DFT results

Formula; Space group; Case; Functional; Remark; Result
ZrCp2 adsorbed on Si-terminated ZrSi2(021) (axes c < a < b); -; -; RPBE//rev-vdW-DF2; the same calculation in rev-vdW-DF2 missed its lab check; formation energy w.r.t. Zr(s) + CH₄(g) + H₂(g) 10.69 eV
freestanding Hf₀.₅Zr₀.₅O₂ membrane with (100) faces and 6 cation layers, derived from the monoclinic P21/c polymorph; -; alternating planes of hafnium and zirconium, uptake of 1 H₂O per 27 Å² cell on each face; r2SCAN on r2SCAN+rVV10 geometries; the same calculation in r2SCAN+rVV10 missed its lab check; "surface energy γ (mean of both faces, relative to the crystal and free H2O at 0 K) 0.76 J/m^2; energy of adsorption on the initially bare film, per H₂O (negative when energetically favoured) -1.837 eV"
gas-phase reaction MgCp(NH2) → MgCp + NH2; -; -; ωB97M-V//PBE0-D3(BJ); not checked against measurements; "BDE at 298 K 358.5 kJ mol⁻¹; ΔG (298 K, 1 bar) 323 kJ mol⁻¹; ΔG (500 K, 1 bar) 298 kJ mol⁻¹; ΔG (700 K, 1 bar) 273 kJ mol⁻¹"
the reaction CH3N* → CH3* + N* on Si-terminated Mo5Si3(110); -; -; rev-vdW-DF2; -; "C-N separation at the saddle point for the dissociating bond 2.07 Å; imaginary frequency of the transition state (magnitude, rigid slab) 628 cm-1; net Bader charge of the adsorbate at the transition state -1.42 e; zero-point energy correction to the forward activation energy -0.12 eV"
a-InGaZnO (In:Ga:Zn = 1:2:1); -; "O atom (neighbours Zn at 1.99 Å (which has 5 O), In at 2.07 Å (5 O), In at 2.10 Å (6 O); 3.23 Å from the defect) at an O vacancy (charge +1; the missing O was bonded to 1 In and 2 Ga; nearest metals Ga at 1.7 Å, In at 2.0 Å, Ga at 2.4 Å, Zn at 2.7 Å and Ga at 3.6 Å)"; LAK on r2SCAN geometries; "a learned potential made the glass; this form is never the stable one in HSE06"; "atomic s spin population ρs in the PAW sphere 0.003 electrons; on-site p spin magnetisation within the PAW radius 0.044 electrons"
O₂ adsorbate on the Rh(111) slab with a pre-existing adlayer of 1.9 Cp rings/nm²; -; slab cell with a surface area of 1.57 nm²; rev-vdW-DF2; this method missed its lab check on clean surfaces; binding energy to the surface (negative if bound) -1.93 eV
hydroxylated α-Al2O3(0001), with 15.3 bridging OH per nm²; -; band of the O-H stretch of hydrogen-bonded OH bonded to two Al (one mode per cell) at the reacting site after the step O-H* + SiMe2(NMe2)2 → O-SiMe2(NMe2)* + HNMe2, 1.4 nm² cell; r2SCAN+rVV10; "such values missed their lab check in r2SCAN+rVV10; the product may have lower forms; rough for a hydrogen-bonded group"; anharmonic wavenumber ν̃_anh (Morse approximation) 2854 cm-1
4H-SiC; P6₃mc; vanadium incorporated on the Si sublattice neighboring interstitial F, 4H polytype, charge +1, Cs symmetry, atom: the defect's F, with 1 C and 1 V as neighbours; RPBE at r2SCAN's lattice; further local modes may be missing; Einstein frequency along the stiffest axis (all other atoms fixed) 732 cm-1
monoclinic HfO₂; P2₁/c; S incorporated on the O sublattice (S_O), at the 4e position, surrounded by 3 hafnium and 1 oxygen atoms averaging 2.19 Å away; DD-RSH-CAM; -; "shortest S–Hf separation, defect charge 0 2.38 Å; distance of the S atom from the lattice site, charge 0 0.74 Å; shortest S–Hf separation, defect charge -2 2.36 Å; distance of the S atom from the lattice site, charge -2 1.15 Å"
H at the Σ7 (321)[-111] symmetric tilt grain boundary in bcc Mo; -; most stable interstitial site, one solute atom per 0.93 nm²; r2SCAN meta-GGA; this method missed its lab check; ΔE_seg from a bulk Mo interstitial site (negative = attractive) -0.81 eV
centrosymmetric orthorhombic (Pbcn) HfO₂ with Lu dopants on 3.12% and Ta dopants on 3.12% of the metal sites; -; zero external stress, random alloy modelled by one Hf₃₀LuTaO₆₄ SQS; r2SCAN meta-GGA; not checked against measurements; computed bandgap energy (counting any defect levels) 4.75 eV
As_Al in IrAl(110) (Al/Ir-terminated, site depth 2.2 Å); -; -; rev-vdW-DF2; -; "As height above the topmost atoms of the clean surface -2.11 Å; As offset from the lattice site 0.14 Å; distance from the arsenic atom to its nearest iridium neighbor 2.44 Å; AIM atomic charge q_As 0.38 e; maximum host-atom displacement 0.17 Å"
electron-attachment-induced cleavage of vapor-phase AlHBr into neutral AlH and the atomic bromine anion; -; -; ωB97M-V//ωB97X-D3(BJ); not checked against measurements; reaction threshold energy from thermochemistry at 0 K -0.46 eV
HfO₂ (amorphous) between the (110) faces of two tungsten electrodes; -; model's only O atom bonded to three W and two Hf in the amorphous HfO2 in a stack; PBEsol on r2SCAN geometries; "atoms' shifts narrowly missed their lab check; one small model of the interface; the stack has a lower, rebuilt form; the shift's zero is unsure by a few tenths of an eV"; initial-state O 1s binding-energy shift (relative to the mean line 3 to 5.5 Å from the metal in the amorphous HfO2) 1.33 eV
amorphous In-Ga oxide (In:Ga = 3:1); -; "O atom (bonded to 3 In; 3.85 Å from the defect) at an O vacancy (charge +2; the missing O was bonded to 4 In and 1 Ga; nearest metals Ga at 2.2 Å, In at 2.2 Å, In at 2.4 Å, In at 2.5 Å and In at 2.6 Å)"; r2SCAN meta-GGA; "such values missed their lab check; a learned potential made the glass; includes a lasting rearrangement of the glass"; "electric quadrupole coupling constant C_Q of the O-17 nucleus -3.19 MHz; EFG tensor asymmetry 0.71"
aqueous deprotonation step [Pt(OH)₃(H₂O)]⁻ → [Pt(OH)₄]²⁻ + H⁺; -; -; ωB97M-V/SMD//B3LYP-D4 with no outer waters and a literature proton hydration energy; "this method missed its lab check; the method's mean absolute error on like measurements is 4.1 log units"; "pKa (25 °C) 10.7; ΔrG⦵(25 °C) 61.1 kJ mol⁻¹"
α-SnO; P4/nmm; Bi on Sn's site, with the pure elements as reservoirs; r2SCAN+rVV10 with HSE06 band edges; "an unsure finite-size correction; not checked against measurements"; "energy of defect formation with the Fermi level at the gap centre 1.17 eV; defect charge state q (EF at midgap) 1 e"
amorphous In-Ga-Zn oxide (In:Ga:Zn = 4:1:1); -; In atom (bonded to 6 O at 2.11 to 2.40 Å), defect-free, quenched sample 3; r2SCAN meta-GGA; "such values missed their lab check, which had only other elements; a learned potential made the glass"; "QCC C_Q for In-115 81 MHz; EFG tensor asymmetry 0.79"
β-Si₃N₄; -; Cd incorporated on the Si sublattice (Cd_Si), lowest-energy structure taken separately for each charge; HSE06 hybrid DFT; "the supercell may bias an open shell's anisotropy; not checked against measurements"; "E_f(strained) − E_f(unstrained) for q = -1 at EF = E_VBM, hydrostatic ΔV/V0 = -1.5% 377 meV; E_f(strained) − E_f(unstrained) for q = -1 at EF = E_VBM, hydrostatic ΔV/V0 = +1.5% -374 meV; change in defect formation energy at -2% biaxial strain in the (001) plane for charge state -1, with the Fermi level at the VBM 743 meV; change in defect formation energy at +2% biaxial strain in the (001) plane for charge state -1, with the Fermi level at the VBM -811 meV; formation enthalpy change of the defect in charge state -1 with uniaxial loading along [100] to -1% strain, preferred orientation, Fermi energy at the valence-band edge 21 meV; formation enthalpy change of the defect in charge state -1 with uniaxial loading along [100] to +1% strain, preferred orientation, Fermi energy at the valence-band edge -167 meV"
hydroxylated monoclinic ZrO₂(-111) with 4.5 bridging OH nm⁻²; -; "reaction C4H9S* + H* → BuSH at a full inhibitor layer of butanethiol (bound by BuSH + OH* → C4H9S* + H2O; 3.0 per nm²), in-plane cell area 1.33 nm²"; ωB97M-V//r2SCAN+rVV10; r2SCAN+rVV10 missed its lab check on layers' densities and losses; "activation energy Ea 1.10 eV; E_rxn, adsorbed final state 1.01 eV; ΔE_rxn to the separated products 2.14 eV; gaseous product desorption energy 1.13 eV"
amorphous SiO₂ with 4.1 OH/nm²; -; "reaction [C2F3O2]* + MoCl5 → Cl* + [C2F3O2]MoCl4 at a full inhibitor layer of CF3COOH (bound by CF3COOH + OH* → C2O2F3* + H2O; 3.4 per nm²), in-plane cell area 1.45 nm²"; r2SCAN+rVV10; "one patch of a glass that a learned potential made; the slab has a lower form"; "Mo–O distance between the reacting atoms in the transition state 2.33 Å; Cl–Si distance between the reacting atoms in the transition state 2.42 Å; Mo–Cl distance between the reacting atoms in the transition state 2.43 Å; O–Si distance between the reacting atoms in the transition state 2.00 Å"
SiH₂I₂ adsorbed at the Ni-terminated (100) face of δ-Ni₂Si, with axes b < a < c; -; -; detailed balance with unit sticking on optB88-vdW//rev-vdW-DF2; "the same calculation in rev-vdW-DF2 missed its lab check on binding energies; an adsorbate has partly split; some starts fell apart, so it may be short-lived"; "log10 k_des (s⁻¹) at 200 °C -8.8; log10 k_des (s⁻¹) at 300 °C -4.3; log10 k_des (s⁻¹) at 400 °C -1.1"
the gas-phase dissociation CoF → Co + F; -; -; r2SCAN-D4//ωB97X-D3(BJ); "not checked against measurements; a ground state's spin is unsure"; bond dissociation energy at 0 K 4.69 eV
bcc Mo(110) / bcc W(110) junction; -; listed from the bottom up, strained by up to 0.3%, each crystal's close-packed rows turned from the last one's by 32°; RPBE; "the same calculation in r2SCAN missed its lab check; an idealized interface"; Mo/W work of adhesion, Mo lower and W upper 4.64 J/m^2